Calculated properties

Formula & Symmetry & Case & Functional & Remark & Result \\
\hline
amorphous ZnSnO3 network & - & reaction Zn-O + H2 → Zn-H + H-O of one molecule with one Zn-O bond, single site chosen for a low-energy product: bond length 1.88 Å, Zn under attack bound to 4 O, departing O bound to 3 Zn with angles of 97° and 101° to that bond & PBE0-D3(BJ) on r2SCAN+rVV10 geometries & the same calculation in r2SCAN+rVV10 missed its lab check on reaction energies; a learned potential made the glass; other bonds change too; the search is unsure in glasses with a metal; reducing the cations instead may be far more favourable; the molecule falls apart with no barrier & ΔrE relative to the infinitely separated molecule and glass, negative if exoergic 0.21 eV \\
monoclinic hafnium dioxide & - & Hf-site Ti paired with a Li interstitial defect (Ti_Hf–Li_i), charge 0, spin 1/2, about C1 symmetry, nucleus: Hf with 7 O at 2.04 to 2.25 Å, 3.37 Å from the atom with the most spin & DD-PBE0 on HSE06 geometries & hardly checked against measurements for such a metal; the isotropic part lacks core polarization & ¹⁷⁷Hf Fermi contact hyperfine interaction 6.52 MHz; dipolar ¹⁷⁷Hf hyperfine coupling constant T (A∥ = a_iso + 2T) -0.20 MHz \\
magnesia & - & Mg-site B paired with Mg-site Li (B_Mg–Li_Mg), charge +1, spin 1/2, about Cs symmetry, nucleus: Li with 6 O at 1.99 to 2.26 Å and 1 B at 2.44 Å, part of the defect, 3.85 Å from the atom with the most spin & HSE06 & HSE06, which gave the structure, may spread the hole too far & ⁷Li isotropic hyperfine coupling constant -0.11 MHz; ⁷Li dipolar hyperfine coupling T (A∥ = a_iso + 2T) 0.45 MHz; ⁷Li quadrupole coupling constant (QCC) -0.08 MHz; Voronoi spin population of the atom 0.000 electrons \\
the reaction Ir(hfac)(CO)2* → Ir(CF3C(O)CC(CF3)O)(CO)2* + H* on Ir(111) precovered with 6.2 CH3 per nm² & - & 1.61 nm² cell, hfac: hexafluoroacetylacetonate & harmonic transition-state theory on r2SCAN+rVV10//rev-vdW-DF2 & the same calculation in rev-vdW-DF2 missed its lab check on clean surfaces' barriers; the barrier may be too high, as the path starts above the reactants' lowest state; may be too fast, as any rise to the separated fragments isn't counted & log10 of the rate constant of the forward reaction in s⁻¹ at 200 °C -6.8; log10 of the rate constant of the forward reaction in s⁻¹ at 300 °C -3.5; log10 of the rate constant of the forward reaction in s⁻¹ at 400 °C -1.2; log10 of the reactive sticking coefficient at 300 °C, neglecting site blocking by the layer -2.0 \\
single layer of NbOI2-type NbOI2 & - & at +4% strain along the halogen-bridged axis with the other axis held, uniform polarization reversal at fixed lattice, at the transition state & r2SCAN+rVV10 & not checked against measurements & shortest Nb–O interatomic distance for Nb with 6 neighbours 1.84 Å; maximum Nb–O bond length for Nb with coordination number 6 2.05 Å; shortest Nb–I interatomic distance for Nb with 6 neighbours 2.78 Å; maximum Nb–I bond length for Nb with coordination number 6 2.93 Å \\
product complex of the gas-phase ligand exchange Pt(acac)2 + SiH2Cl2 → PtH(acac) + SiHCl2OC(CH3)(CHC(CH3)(O)) & - & singlet; acac: acetylacetonate & ωB97X-D3(BJ) & - & S − S(separated reactants) at 298 K and 1 bar -162.0 J/(mol K); platinum–silicon interatomic distance for the additional bond joining the reactants 2.33 Å; MBO of the extra Pt–Si bond between the two reactants 0.82; platinum–hydrogen interatomic distance for the additional bond joining the reactants 1.65 Å; MBO of the extra Pt–H bond between the two reactants 0.54; sum of Hirshfeld charges on the atoms of the first reactant 0.15 e \\
beta-trisilicon tetranitride & - & Si-site Hf paired with a N monovacancy (Hf_Si–V_N), charge -2, spin 1/2, on the N site with 3 Si at a mean 1.74 Å, about Cs symmetry, nucleus: Hf with 3 N at 2.06 to 2.07 Å, part of the defect and with the most spin & DD-PBE0 on HSE06 geometries & - & Voronoi spin population of the atom 0.456 electrons \\
alpha-quartz silicon dioxide & P3_221 & Si-site Zr paired with a Cu interstitial defect (Zr_Si–Cu_i), charge 0, spin 1/2, about C1 symmetry, nucleus: O with 1 Si at 1.59 Å and 1 Zr at 1.99 Å, 2.69 Å from the atom with the most spin & r2SCAN on HSE06 geometries & this charge is never the stable one; in a test radical the isotropic part was over 25% off the all-electron value & ¹⁷O Fermi contact term -33.6 MHz; anisotropic ¹⁷O hyperfine coupling constant b (A∥ = a + 2b) -13.2 MHz \\
clean Si(001)-2×1 & - & band of the antisymmetric Si-H stretch of SiH2 bonded to C and Si (one mode per cell) at the reacting site after the step Si2H6(g) → Si2H5* + H* (at the two atoms of one dimer (bare Si and bare C)), 2.4 nm² cell & r2SCAN+rVV10 & not checked against measurements; the product may have lower forms & infrared band strength per cell for out-of-plane polarisation 1.1 km/mol \\
a-SiBCN containing 8 at.% H (Si28B24N54C8H10 cell) & - & reaction Si-C + CH3OH → Si-OCH3 + H-C of one molecule with one Si-C bond, molecule alongside one representative 1.81 Å linkage but not yet reacted, for attack on Si (linked to 2 N, 2 C) with C leaving (linked to 2 B, 2 Si, at 81°/104°/132° to the bond) & r2SCAN+rVV10 & the glass is a bond-switching model & distance of the departing carbon atom from the attacked silicon atom 1.81 Å; separation between the Si under attack and the incoming molecule's O 5.25 Å; r(O_mol···H_transferred) 0.97 Å; C(leaving)–H(transferred) distance 5.64 Å \\
molybdenum & Im-3m & pair of substitutional manganese atoms on the Mo sublattice, 108 atoms in the defect-free supercell & RPBE on rescaled r2SCAN geometries & the same calculation in r2SCAN missed its lab check on indium's pairs in Cu and Ag; the functionals find different magnetic states & binding energy Eb in the most energetically favorable arrangement identified (positive values indicate attraction) 0.079 eV \\
dissociation of adsorbed SiH3CH2CHCH2 into adsorbed CH2CHCH2 and SiH3 on Ni/Si-terminated NiSi(010) (lattice parameters b < a < c) & - & - & RPBE//rev-vdW-DF2 & not checked against measurements; a pose with a barely broken bond is lower & reaction energy at infinite separation of the adsorbed species 0.34 eV \\
GaN(0001), with three F for every four top Ga atoms & - & ligand transfer F* + Si(CH3)4 → CH3* + SiF(CH3)3, which hands CH3 to a top Ga atom (originally bonded to 3 N and 3 F), 1.40 nm² cell & r2SCAN+rVV10 & other bonds change too; the polar slab has an unscreened field & length of the newly formed C-Ga bond in the product 1.95 Å \\
indium(III) nitride & - & In-site Ta (Ta_In), direction-averaged, defect charge +2, carrier-phonon scattering not included & PBEsol (partly with r2SCAN force constants) + T-matrix and Boltzmann transport & the same calculation in r2SCAN missed its lab check on dopants that give free carriers; the defect's scattering is probably a little low; from a small supercell, whose images affect the defect strongly; the host's gap nearly or wholly closes in this functional & κph (T = 300 K, n_def = 1 × 10¹⁷ cm⁻³) 112 W m-1 K-1; lattice thermal conductivity κL (300 K, 1e18 defects/cm³) 111 W m-1 K-1; lattice thermal conductivity at 300 K for a defect concentration of 1 × 10¹⁹ cm⁻³ 103 W m-1 K-1; lattice heat conductivity for 1 × 10²⁰ defects per cubic centimetre at 300 K 67.3 W m-1 K-1; phononic thermal conductivity at 300 K with 1 × 10²¹ defects per cubic centimetre 26.0 W m-1 K-1 \\
amorphous InGaZnO4 cooled from the melt at 3 K/ps & - & Zn atom (bonded to 4 O; 3.70 Å from the defect) at an O vacancy holding two H (charge +2; as one H on metal and a hydroxyl; the missing O was bonded to 2 In and 2 Zn; nearest metals In at 2.1 Å, In at 2.1 Å, Zn at 2.2 Å, Zn at 2.5 Å and Ga at 3.4 Å) & HSE06 on r2SCAN geometries & such values missed their lab check; a learned potential made the glass & ⁶⁷Zn C_Q -26.6 MHz \\
initially clean Rh(111) after adsorption of 4.0 N atoms per nm² & - & cell area 0.75 nm² & r2SCAN+rVV10 & from a provisional projection; its electronic state is in doubt; r2SCAN+rVV10's magnetism here may be an artefact & initial-state average ICOHP of the back bonds to Rh left unbroken, for surface Rh that gains 1 added N neighbors -1.27 eV; avg. ICOHP (Rh–Rh back bonds, intact), after modification, surface Rh bound to 1 added N -1.07 eV \\
a-InGaZnO (In:Ga:Zn = 2:3:1) & - & In atom (bonded to 6 O and 1 H; to 6 O without the defect; 2.06 Å from the defect) at an O vacancy holding one H (charge +1; as H on metal; the missing O was bonded to 3 In and 1 Ga; nearest metals In at 2.3 Å, In at 2.4 Å, Ga at 2.4 Å, In at 2.5 Å and Ga at 2.8 Å) & r²SCAN & not checked against measurements; a learned potential made the glass; without the cell's charged background, about 0.2 eV higher per unit of positive charge; with the core hole its sign may differ & initial-state indium 1s core-electron binding energy minus its mean value in the film without defects 0.26 eV; defect-induced initial-state shift in the In 1s binding energy of the same atom 0.17 eV \\
Ta4N3 & I4/mmm & Mg hopping between interstitial positions, defect rock salt, vacancies ordered & r²SCAN & - & Bader atomic charge of magnesium in the transition-state configuration 1.56 e; magnetic moment of Mg at the transition state 0 μ_B; saddle-point relaxation volume 19.7 Å³; minimum Mg-N distance at the transition state 1.88 Å; minimum Mg-Ta distance at the transition state 2.33 Å \\
the aqueous cleavage of the Si-N bond of SiF3-NHSi(CH3)3 (a cluster model of SiCN) by HF & - & 3 further explicit waters, etchant at 1 mol/L, associative path & ωB97M-V/SMD//B3LYP-D4 & this method missed its lab check; the change with temperature is unreliable; ωB97M-V's Si-N barriers are far below those from measured etch rates & Gibbs free energy of activation ΔG‡ at 80 °C for the greatest climb from the reactants or any previously reached minimum 67.2 kJ mol⁻¹; log10 of the pseudo-first-order Eyring rate constant per bond in s⁻¹ at 80 °C and 1 mol/L etchant 2.9 \\
N dangling bond (backed by three Ga) near the interface of Al$_{2}$SiO$_{5}$ on GaN(0001) & - & 1.0 Å into the GaN from interface 2, the N face, (000-1), of GaN against Al2SiO5, total charge 0, reaction: N-H + H′2 → N-H′ + HH′ & HISS & one path at one site in one model; not checked against measurements & ΔEIS relative to a lone neutral passivated DB and H2 gas 0.14 eV; transition-state energy relative to the isolated neutral passivated site and gas-phase H2 2.52 eV; E_final − [E(isolated neutral passivated site) + E(H2, gas)] 0.14 eV \\
clean W(110) & - & C atom (in C6H6N; bonded to H and 2 C, and to 2 W of the surface) of the adsorbed product of the step aniline → NHPh* + H* (aniline dissociates at a bond to H), coverage = 0.88/nm2 & RPBE ΔSCF on r2SCAN+rVV10 geometries & not checked against measurements; the product may have lower forms & core-level C 1s binding-energy shift (relative to C bonded to H and 2 C in gaseous aniline, C-C 1.39 to 1.40 Å, after adding the adsorbate-free surface's work function) -0.61 eV \\
metal-insulator-metal stack (amorphous HfO2, TaN(001) electrodes, O excess of 4.8 atoms/nm²) & - & Ta atom (bonded to 6 N at 1.85 to 2.66 Å; bonded to the added N; 0.3 Å outside the electrode's outer plane) at N on O's site (2.1 Å into the amorphous HfO2 from the electrode's outer plane) in a stack & r²SCAN & one small model of the interface; the stack has a lower, rebuilt form; includes a wider rearrangement of the stack & Bader atomic charge QB(Ta) in the electronic ground state 2.31 e \\
hafnium zirconate & Pc & Hf-site Pt (Pt_Hf), polar orthorhombic phase, Hf and Zr in alternate (001) planes, charge +1, spin 1/2, about C1 symmetry, nucleus: O with 2 Zr at 2.05 to 2.15 Å and 1 Hf at 2.14 Å, 2.9 Å from the atom with the most spin & HSE06 & - & ¹⁷O principal hyperfine coupling constant (smallest in magnitude) -0.33 MHz; intermediate-magnitude principal value of the ¹⁷O hyperfine tensor -0.40 MHz; ¹⁷O A-tensor eigenvalue of largest magnitude -7.34 MHz; core-polarization contribution to the ¹⁷O isotropic hyperfine coupling constant 1.74 MHz \\
hafnium mononitride & Fm-3m & self-supporting film (orientation (100), thickness 2.93 nm), number of atomic layers N = 13 & PBEsol on rescaled r2SCAN geometries & - & Fermi-level DOS per atom 0.291 states/(eV atom) \\
clean Pt(111) & - & ordered monolayer of the phosphonic acid C4H11O3P (R-PO(OH)2 → RPO3H* + ½ H2, R = butyl), packing density 5 molecules/nm², 1 per supercell & BEEF-vdW on rev-vdW-DF2 geometries & not checked against measurements & WF of the uncoated surface 5.92 eV \\
reaction SiCH3* → CH3* + Si* on Ni-terminated δ-Ni2Si(100) (axes b < a < c) precovered with 13.4 Si per nm² & - & A = 1.05 nm² & optB88-vdW//rev-vdW-DF2 & the same calculation in rev-vdW-DF2 missed its lab check on clean surfaces' barriers; the surface itself rearranges & intrinsic activation energy of the surface step, from the adsorbed reactant 1.75 eV; reverse barrier height, Eb,rev, from products at infinite separation on the surface 2.14 eV; transition-state energy relative to that on the clean surface, both referenced to the gas phase 1.23 eV \\
the aqueous cleavage of the Ge-Si bond of GeH3-SiH3 (a cluster model of SiGe) by water (helped by NH3) & - & 3 further explicit waters, etchant at 1 mol/L, direct path with no adduct & ωB97M-V/C-PCM//B3LYP-D4 & this method missed its lab check; rough, as its top isn't a saddle; ωB97M-V's barriers for Ge and SiGe are far above those from measured etch rates & Gibbs free energy of activation ΔG‡ at 25 °C for the greatest climb from the reactants or any previously reached minimum 156.6 kJ mol⁻¹; log10 of the pseudo-first-order Eyring rate constant per bond in s⁻¹ at 25 °C and 1 mol/L etchant -14.6 \\
perovskite-phase PbTiO3 with Zr occupying 2 of the Ti sites in 8 formula units & - & single stress-free SQS, space group P4mm, pseudocubic axes a ≤ b ≤ c, single-domain response at 0 K and constant strain & LDA & the same calculation in r2SCAN+rVV10 missed its lab check; functionals give different forms of the perovskite cell; the cell is polar, so this may be a frozen ferroelectric's response & ΔD/(ε0 ΔE) along b between E = ±1 MV/cm 151; P_ind along b at 1 MV/cm 13.28 μC/cm2; volumetric capacitive energy density at 1 MV cm⁻¹ along b 6.42 J/cm³ \\
SiH3SiHSiH3 adsorbate on Co/Si-terminated CoSi(100) with a preadsorbed Me-amd density of 3.2 nm⁻² & - & 1.56 nm² cell, Me-amd: N,N'-dimethylacetamidinate & rev-vdW-DF2 & the layer has a lower arrangement that the search missed & d_min(Si_ads-Si_surf) 2.31 Å; nearest surface Co distance from adsorbate Si 2.38 Å; nearest surface Co distance from adsorbate H 1.62 Å; d_max(Si-H) within the adsorbate 1.66 Å; d_max(Si-Si) within the adsorbate 2.36 Å \\
2H-MoS2 (P63/mmc) with V on 3.12% of the Mo sites (5.8×10²⁰ cm⁻³) & - & bulk layered crystal, periodic array of neutral dopants, at the undoped r2SCAN+rVV10 lattice, no spin-orbit coupling & r2SCAN on r2SCAN+rVV10 geometries & not checked against measurements & Ec(K) − E_CBM in the undoped host 0.064 eV; variation with doping of Ec,K − E_CBM -0.018 eV \\
amorphous form of In2O3 & - & In atom (bonded to 6 O; 2.97 Å from the defect) at an O vacancy (charge +2; the missing O was bonded to 3 In; nearest metals In at 2.2 Å, In at 2.4 Å, In at 2.6 Å, In at 3.0 Å and In at 3.4 Å) & LAK on r2SCAN geometries & such values missed their lab check, which had only other elements; a learned potential made the glass & C_Q (e²qQ/h) of ¹¹⁵In -165 MHz \\
clean Co(0001) & - & ordered monolayer of the sulfonic acid C10H5F17O3S (R-SO3H → RSO3* + ½ H2, R = 1H,1H,2H,2H-perfluorodecyl), packing density 2.72 molecules/nm², 1 per supercell & BEEF-vdW on rev-vdW-DF2 geometries & this kind of calculation missed its lab check; such changes were mostly too negative & change in work function after coating (Δφ) -0.67 eV \\